Computed values

Calculations on Ga₂Te₅ (digallium pentatelluride) (#12) with PET-OMAD-S+D3(BJ) (machine-learned potential) yield an arithmetic mean of the Voigt and Reuss shear moduli of 20.93 GPa, a VRH-averaged elastic modulus E of 52.19 GPa and a polycrystalline Poisson's ratio ν (Hill average) of 0.247.
With r2SCAN, we obtain for a neutral F interstitial in KMnCl3 (P21/m) (30-atom cell, from the pure elements) (remark: not the ground state) a defect formation energy of -2.50 eV.
With OFR2, we obtain for Mn2Co4Au2N (I4/mmm) a magnetic moment of 1.23 μ_B/atom.
Calculations on the (010) face of SrHN (#63) (12.6 Å thick film) with LDA (remark: doubtful: it includes the strain energy of another functional's geometry) yield an E_surf of 0.70 J/m2.
With r²SCAN+rVV10, we obtain for a neutral Se vacancy in sodium lanthanum selenide (NaLaSe₂) (#166) (supercell size: 52 atoms) (remark: doubtful: the moment doesn't fit the electron count, so bands are partly filled on this k-mesh) a total magnetic moment per cell of 1.029 Bohr magnetons and a maximum local spin moment of 0.065 Bohr magnetons.
Calculations on a neutral Pd vacancy (6-fold site) in PdAgO2 (P2/m) (24-atom cell, from the pure elements) with AM05 (remark: doubtful: it includes the strain energy of another functional's geometry) yield a defect formation energy of 3.53 eV.
Calculations on a substitutional Sb impurity at the Po site (6-fold site) in RaPo₃ (#127) (site fraction 1/24) with N12 (remark: doubtful: it includes the strain energy of another functional's geometry) yield a substitutional energy of 0.81 eV.
Calculations on a (10-11)-cut slab of Ta₇Cr₆ intermetallic (approx. thickness 8 Å, W instead of the outermost Cr) with PBEsol yield an electron work function of 4.26 eV.
Calculations on indium telluride (In₃Te₄) (#166) with N12-SX yield a DOS within ~0.4 eV of EF of 0.189 states/eV per atom.
Calculations on a substitutional Zn impurity at the Ga site in perovskite YGaO₃ (site fraction 1/8) with MACE-MPA-0+D3(BJ) (machine-learned potential) yield a substitutional energy of 2.29 eV.
Calculations on Pt₂AuAg₃ intermetallic (#164) with EAM (force field) yield an elastic stiffness c44 of 31.22 GPa, a polycrystalline Poisson's ratio ν (Hill average) of 0.371, a polycrystalline longitudinal sound velocity of 3.602 km s⁻¹, a transverse sound velocity vt of the polycrystalline aggregate of 1.632 km s⁻¹ and a θD^el of 217.8 K.
Calculations on a substitutional Ta impurity at the Pb site in galena (lead monosulfide) (#225) (site fraction 1/16) with PBEsol (remark: doubtful) yield a substitutional energy of 1.44 eV.